Task: estimate the r²SCAN+rVV10 result for Cs2Mn4BeP4 in P-4m2.
Answer: crystal density 3.70 g cm⁻³, decomposition energy ΔEd (compound minus competing phases) 123 meV per atom, energy of cohesion 3.57 eV/atom and density of states at the Fermi level 0.22 per eV per atom

Q: What does r2SCAN give for TiRu3B2 in #6?
A: The crystal density is 9.04 g cm⁻³, the decomposition energy ΔEd (compound minus competing phases) is 1 meV per atom, the energy of cohesion is 6.55 eV/atom and the density of states at the Fermi level is 0.27 per eV per atom.

Q: What does r²SCAN+rVV10 give for Cu2MgMn3O8 in #212?
A: The crystal density is 5.30 g cm⁻³, the decomposition energy ΔEd (compound minus competing phases) is -22 meV per atom and the energy of cohesion is 5.02 eV/atom.

Q: What does r2SCAN give for NbC in #194 (spin-paired calculation)?
A: The crystal density is 7.62 g cm⁻³, the energy of cohesion is 7.59 eV/atom and the density of states at the Fermi level is 0.353 per eV per atom.
When NbC (B1, Fm-3m) is measured, the cohesive energy is 1570 kJ/mol. When NbC (Fm-3m) is measured, the density is 7.6 g/cm³ (given as specific gravity).